compound, symmetry, system, method, energy of formation [eV/atom], experiment
Ba2CaMoO6, Fm-3m, -, r2SCAN+rVV10, -3.02, -
MoZrP, "P-62m, No. 189", -, r²SCAN, -1.07, -
Bi4ZnLa2, "P-4m2, No. 115", -, r2SCAN+rVV10, -0.78, -
ZrMn6GaSn5, P-6m2, -, r²SCAN, -0.16, -
PtRbSi, "Pnma, No. 62", -, r²SCAN, -0.43, -
Ti3AsN, Cmcm, -, r²SCAN, -1.40, -
lithium chloride (LiCl), "P63mc, No. 186", -, HSE, -1.97, "LiCl (Fm-3m): formation enthalpy = -408.7 kJ/mol, or -2.1179 eV/atom (298.15 K)"
Ir6Ba4O19, "I23, No. 197", -, r²SCAN, -1.57, -
Hf2Fe7, C2/m, -, r²SCAN, -0.14, -
GaZrRh2, "I4/mmm, No. 139", -, r²SCAN, -0.94, -
W19La2O57, "P-1, No. 2", -, r²SCAN, -2.43, -
LiNb36B24, P4/m, no spin, r²SCAN, -0.60, -
Sc3AsS2, "Immm, No. 71", -, r²SCAN, -1.95, -
Nb4Ca5O15, "P-3c1, No. 165", -, r²SCAN, -3.21, -
CdMg7Ca24O32, "Fmmm, No. 69", -, r2SCAN0, -3.03, -
Cd8GeSi8Sb15, C2, -, HSEsol, 0.05, -
lithium tetrafluoroantimonate(III) (LiSbF4), "P212121, No. 19", without spin polarization, r2SCAN+rVV10, -2.76, -
AgCsS3, "C2/c, No. 15", -, r2SCAN+rVV10, -0.55, -
Nb8LaO14, "Pbam, No. 55", -, r²SCAN, -2.78, -
BaGaAlO4, C2, -, r²SCAN, -2.88, -
CuAu-I ordered InGaAs2, P-4m2, -, HSE, -0.38, -
HfNF, "R-3m, No. 166", -, HSE, -2.59, -
BaTe2O6, Cmcm, -, r²SCAN, -1.71, -
Zr2Ir, I4/mcm, -, r2SCAN+rVV10, -0.71, -
Al5Se8, "F-43m, No. 216", -, r2SCAN+rVV10, -0.89, -
monoclinic FeUGe, -, -, r²SCAN, -0.31, -
iron monoaluminide (FeAl), "Pm-3m, No. 221", without spin polarization, r²SCAN, -0.07, "FeAl (Pm-3m): formation enthalpy = -51.04 kJ/mol, or -0.26452 eV/atom (298 K)"
MgTa2Ru3, P4/mmm, -, r²SCAN, -0.48, -
Mg2Pd10H, Cmm2, -, r²SCAN, -0.11, -
CoAs2O6, "P-31m, No. 162", -, r2SCAN+U+rVV10, -1.44, -
RaBa5Ta36O96, C2, -, r²SCAN, -3.15, -
HfMnBr6, "P-31c, No. 163", -, r2SCAN+rVV10, -1.45, -